Simulation summary

Q: What does DFT-r2SCAN give for Mn6B2Si (space group Immm)?
A: The density of states within about 0.4 eV of the Fermi energy is 1.023 states/eV per atom.

Q: What does HSEsol give for indium on the silicon site (In_Si) (4-fold site) in Ge1 Si3 Sr2 Zn4 (space group P-4m2, tetragonal) (substitution level 1/12) (remark: doubtful)?
A: The density of states within about 0.4 eV of the Fermi energy is 0.146 states/eV per atom.

Task: estimate the WC result for a (010)-oriented surface of Al2 In1 Sb3 (space group Cc, monoclinic) (20.0 Å thick).
Answer: VBM depth below vacuum 4.64 eV

Q: What does DFT-r2SCAN give for zinc on the aluminum site (Zn_Al) (next to 8 Ni) in Al4 Cu1 Ni3 (space group Pmmm, orthorhombic) (substitution level 1/16)?
A: The a is 2.901 angstrom, the b-axis length is 4.065 angstrom, the c-axis lattice parameter is 8.135 angstrom, the ⟨d⟩ from the doped site to its 8 NNs is 2.531 angstrom and the volumetric strain based on volume per atom is -0.062 %.

Task: estimate the DFT (LDA) result for the (110) surface of Fe4PtNi (space group Pmmm) (8.3 Å film).
Answer: net magnetic moment μ 2.00 μB per atom

Q: What does DFT-r2SCAN give for a neutral vacant vanadium site (Va_V) in Mo5 V3 (space group Im-3m, cubic) (cell size N_atoms = 32)?
A: The mean outward relaxation of the nearest neighbours around the defect is -0.047 angstrom and the greatest distance moved by any host atom is 0.047 angstrom.

Task: estimate the r2SCAN+SOC result for niobium on the gallium site (Nb_Ga) in C1 Ga1 V2 (space group P63/mmc, hexagonal) (substitution level 1/8).
Answer: energy of substitution 0.69 eV

Q: What does DFT-PBEsol give for bismuth on the tellurium site (Bi_Te) in ordered GeSe0.5Te0.5 (space group R3m, rhombohedral) (substitution level 1/7) (remark: doubtful: it relaxed to a cell whose proportions differ from the given one's by over 8%)?
A: The calculated largest energy gap near the Fermi level is 0.333 eV and the calculated energy gap between occupied and unoccupied states is 0.000 eV.

Q: What does HSE06+D3(BJ) give for nitrogen on the sulfur site (N_S) (site 1 of 4) in Mo2 S8 W1 Zr1 (space group P-6m2, hexagonal) (substitution level 1/24) (remark: doubtful: the cells may differ in a second way, such as a distortion that only some of them made, so their differences needn't come from the stated change)?
A: The density of states within about 0.4 eV of the Fermi energy is 0.082 states/eV per atom.

Q: What does PET-MAD-S 1.6 (machine-learned potential) give for Mo substituting for V in VRuRhZn (space group F-43m) (1 in 8)?
A: The energy of substitution is 1.14 eV.

Q: What does DFT-r2SCAN give for Nb3VO8 (space group C2/m)?
A: The density of states within about 0.4 eV of the Fermi energy is 0.287 states/eV per atom, the spin polarization ratio near the Fermi energy is 24.07 % and the maximum local spin moment is 2.329 Bohr magnetons.

Q: What does DFT-HSE06 give for a neutral vacant palladium site (Va_Pd) (site 2 of 3) in La2 Ni1 Pd4 Sb3 (space group P-4m2, tetragonal) (cell size N_atoms = 30)?
A: The density of states within about 0.4 eV of the Fermi energy is 0.480 states/eV per atom.

Task: estimate the DFT-PBEsol result for a (100)-oriented surface of Fe3 Pt1 (space group I4/mmm, tetragonal) (5.5 Å thick).
Answer: E_surf 2.55 J/m²

Q: What does DFT-HSE06 give for tin on the zinc site (Sn_Zn) in wurtzite ZnSe (substitution level 1/18)?
A: The energy of substitution is 2.25 eV.

Q: What does PBEsol+DMFT give for a neutral vacant manganese site (Va_Mn) in Hf1 Mn1 Pd6 (space group P4/mmm, tetragonal) (cell size N_atoms = 32)?
A: The largest long-lived d-shell local moment in the paramagnetic state is 4.129 Bohr magnetons and the maximum equal-time d-shell moment is 4.200 Bohr magnetons.

Q: What does optPBE-vdW give for vanadium on the calcium site in K2NiF4-type Ca2SiO4 (substitution level 1/10)?
A: The calculated energy gap between occupied and unoccupied states is 1.396 eV.